{"compound": "low-density amorphous InGaZnO4 (5.53 g/cm³)", "system": "O atom (of a hydroxyl; neighbours In at 2.10 Å (which has 5 O), In at 2.10 Å (6 O); H at 0.990 Å; 0.99 Å from the defect) at interstitial H (charge +1; as a hydroxyl; nearest metals Ga at 2.5 Å, In at 2.7 Å, In at 2.7 Å, In at 2.8 Å and Zn at 3.1 Å), 1 eV smearing, energy calibration from the experimental ZnO peak position", "method": "LAK with a full core hole on r2SCAN geometries", "remark": "such values missed their lab check; a learned potential made the glass", "oxygen K-edge XAS onset (0.25 Mb cross-section threshold) [eV]": 533.13, "centre of gravity of the oxygen K-edge X-ray absorption spectrum over 528–548 eV [eV]": 539.51, "O K-edge XANES peak energy (peak 1 of 2) [eV]": 534.4, "hν at the 2nd of 2 O K-edge absorption maxima [eV]": 539.1}